First-principles data

TaVNiPt (Pmmm) by DFT-r2SCAN → mean Bader basin volume (Ta) 13.7 Å³, mean Bader basin volume (V) 10.1 Å³, mean Bader basin volume (Ni) 12.4 Å³, mean Bader basin volume (Pt) 19.7 Å³